Computed values

* Ca-Zr co-doped wurtzite AlN with 8.33% Ca and 8.33% Zr on the cation sites, film orientation (0001), biaxial strain 0%, one Al₄₀Ca₄Zr₄N₄₈ SQS, switching path: uniform, via layered hexagonal: r2SCAN+rVV10 (remark: this method missed its lab check; real films switch at far lower fields) forward-switching intrinsic Ec, from the steepest gradient of the energy–polarization path 31.0 MV/cm, intrinsic Ec from the steepest slope of the path (backward) 29.9 MV/cm
* Ca,W-codoped polar orthorhombic HfO₂ (Pca2₁) with 6.25% Ca and 6.25% W on the cation sites, no applied stress, one quasirandom Hf₂₈Ca₂W₂O₆₄ supercell, single-domain homogeneous reversal, Pbcm-mediated, O crossing from one side of the cation planes to the other: r2SCAN+rVV10 (remark: this method missed its lab check; real films switch at far lower fields) forward-switching intrinsic Ec, from the steepest gradient of the energy–polarization path 17.8 MV/cm, intrinsic Ec from the steepest slope of the path (backward) 17.7 MV/cm
* vacancy-compensated Sc-doped Pca2₁ HfO₂, Sc on 6.25% of cation sites and vacancies on 1.56% of O sites, film orientation (111), biaxial strain +2%, one Hf₃₀Sc₂O₆₃ SQS, switching path: uniform, via Pbcm, oxygen through the cation planes: r2SCAN+rVV10 (remark: this method missed its lab check; real films switch at far lower fields) forward-switching intrinsic Ec, from the steepest gradient of the energy–polarization path 19.4 MV/cm, intrinsic Ec from the steepest slope of the path (backward) 19.0 MV/cm
* Ca,Nb-codoped polar orthorhombic ZrO₂ (Pca2₁) with 3.12% Ca and 6.25% Nb on the cation sites, no applied stress, one quasirandom Zr₂₉Nb₂CaO₆₄ supercell, single-domain homogeneous reversal, Pbcm-mediated, O crossing from one side of the cation planes to the other: DFT-PBEsol (remark: the same calculation in r2SCAN+rVV10 missed its lab check; real films switch at far lower fields) forward-switching intrinsic Ec, from the steepest gradient of the energy–polarization path 14.7 MV/cm, intrinsic Ec from the steepest slope of the path (backward) 15.1 MV/cm
* Li-In co-doped wurtzite ZnO with 16.7% Li and 16.7% In on the cation sites, zero pressure, single Zn₃₂Li₈In₈O₄₈ SQS realization, uniform (no nucleation or domain walls) switching through the layered hexagonal structure: r2SCAN+rVV10 (remark: this method missed its lab check; real films switch at far lower fields) forward-switching intrinsic Ec, from the steepest gradient of the energy–polarization path 7.5 MV/cm, intrinsic Ec from the steepest slope of the path (backward) 6.5 MV/cm
* Ca-doped wurtzite ZnO with Ca on 25% of cation sites, film orientation (0001), biaxial strain -3%, one Zn₃₆Ca₁₂O₄₈ SQS, switching path: uniform, via layered hexagonal: DFT (r2SCAN) (remark: the same calculation in r2SCAN+rVV10 missed its lab check; real films switch at far lower fields) forward-switching intrinsic Ec, from the steepest gradient of the energy–polarization path 32.2 MV/cm, intrinsic Ec from the steepest slope of the path (backward) 34.1 MV/cm
* Mg,Nb-codoped polar orthorhombic HfO₂ (Pca2₁) with 6.25% Mg and 12.5% Nb on the cation sites, fully relaxed, one Hf₂₆Nb₄Mg₂O₆₄ SQS, uniform switching through the tetragonal P4_2/nmc structure: DFT (LDA) (remark: the same calculation in r2SCAN+rVV10 missed its lab check; the tetragonal structure is distorted; real films switch at far lower fields) forward-switching intrinsic Ec, from the steepest gradient of the energy–polarization path 14.0 MV/cm, intrinsic Ec from the steepest slope of the path (backward) 15.4 MV/cm
* vacancy-compensated Ca-doped Pca2₁ Hf₀.₅Zr₀.₅O₂, Ca on 6.25% of cation sites and vacancies on 3.12% of O sites, film orientation (001), biaxial strain -2%, one Hf₁₅Zr₁₅Ca₂O₆₂ SQS, switching path: uniform, via Pbcm, oxygen through the cation planes: DFT-PBEsol (remark: the same calculation in r2SCAN+rVV10 missed its lab check; real films switch at far lower fields) forward-switching intrinsic Ec, from the steepest gradient of the energy–polarization path 19.9 MV/cm, intrinsic Ec from the steepest slope of the path (backward) 20.1 MV/cm
* polar orthorhombic (Pca21) ZrO2 with Se on 3.12% of the anion sites, stress-free, Zr32O62Se2 cell, uniform polarization reversal with oxygen crossing the cation planes, through Pbcm: DFT-PBEsol (remark: the same calculation in r2SCAN+rVV10 missed its lab check; real films switch at far lower fields) forward-switching intrinsic Ec, from the steepest gradient of the energy–polarization path 10.4 MV/cm, intrinsic Ec from the steepest slope of the path (backward) 10.4 MV/cm
* Sc,Mo-codoped polar orthorhombic HfO₂ (Pca2₁) with 12.5% Sc and 6.25% Mo on the cation sites, no applied stress, one quasirandom Hf₂₆Sc₄Mo₂O₆₄ supercell, single-domain homogeneous reversal, Pbcm-mediated, O crossing from one side of the cation planes to the other: DFT (LDA) (remark: the same calculation in r2SCAN+rVV10 missed its lab check; real films switch at far lower fields) forward-switching intrinsic Ec, from the steepest gradient of the energy–polarization path 19.8 MV/cm, intrinsic Ec from the steepest slope of the path (backward) 20.7 MV/cm
* vacancy-compensated Lu-doped Pca2₁ Hf₀.₅Zr₀.₅O₂, Lu on 6.25% of cation sites and vacancies on 1.56% of O sites, (001) thin film, in-plane biaxial strain -2%, one Hf₁₅Zr₁₅Lu₂O₆₃ quasirandom supercell, homogeneous ferroelectric switching with the path passing through the tetragonal polymorph: r2SCAN+rVV10 (remark: this method missed its lab check; real films switch at far lower fields) forward-switching intrinsic Ec, from the steepest gradient of the energy–polarization path 10.8 MV/cm, intrinsic Ec from the steepest slope of the path (backward) 9.1 MV/cm
* polar orthorhombic (Pca21) HfO2 with Sr on 3.12% of the cation sites, compensating vacancies on 1.56% of the O sites and uncompensated vacancies on 3.12% of the O sites, stress-free, one quasi-random Hf31SrO61 cell, uniform polarization reversal through the tetragonal structure: r2SCAN+rVV10 (remark: this method missed its lab check; real films switch at far lower fields) forward-switching intrinsic Ec, from the steepest gradient of the energy–polarization path 14.8 MV/cm, intrinsic Ec from the steepest slope of the path (backward) 9.2 MV/cm
* vacancy-compensated Sc-doped Pca2₁ Hf₀.₅Zr₀.₅O₂, Sc on 12.5% of cation sites and vacancies on 3.12% of O sites, Hf₁₄Zr₁₄Sc₄O₆₂ SQS (one configuration), (111) film strained biaxially by 0%, collective polarization reversal with role reversal of polar and spacer layers: DFT-PBEsol (remark: the same calculation in r2SCAN+rVV10 missed its lab check; real films switch at far lower fields) forward-switching intrinsic Ec, from the steepest gradient of the energy–polarization path 6.7 MV/cm, intrinsic Ec from the steepest slope of the path (backward) 3.7 MV/cm
* polar orthorhombic (space group No. 29) HfO₂ co-substituted with Al (3.12% of cation sites) and Y (3.12% of cation sites) plus compensating O-site vacancies (1.56% of O sites), no applied stress, one quasirandom Hf₃₀AlYO₆₃ supercell, single-domain homogeneous reversal, Pbcm-mediated, O crossing from one side of the cation planes to the other: r2SCAN+rVV10 (remark: this method missed its lab check; real films switch at far lower fields) forward-switching intrinsic Ec, from the steepest gradient of the energy–polarization path 15.6 MV/cm, intrinsic Ec from the steepest slope of the path (backward) 15.3 MV/cm
* La,Nb-codoped polar orthorhombic ZrO₂ (Pca2₁) with 6.25% La and 6.25% Nb on the cation sites, film orientation (001), biaxial strain -2%, one Zr₂₈La₂Nb₂O₆₄ SQS, switching path: uniform, via Pbcm, oxygen through the cation planes: DFT-PBEsol (remark: the same calculation in r2SCAN+rVV10 missed its lab check; real films switch at far lower fields) forward-switching intrinsic Ec, from the steepest gradient of the energy–polarization path 13.7 MV/cm, intrinsic Ec from the steepest slope of the path (backward) 12.5 MV/cm
* Ce-doped polar orthorhombic ZrO₂ (Pca2₁) with Ce on 6.25% of cation sites, film orientation (001), biaxial strain +2%, one Zr₃₀Ce₂O₆₄ SQS, switching path: uniform, via Pbcm, oxygen through the cation planes: DFT (LDA) (remark: the same calculation in r2SCAN+rVV10 missed its lab check; real films switch at far lower fields) forward-switching intrinsic Ec, from the steepest gradient of the energy–polarization path 13.1 MV/cm, intrinsic Ec from the steepest slope of the path (backward) 13.1 MV/cm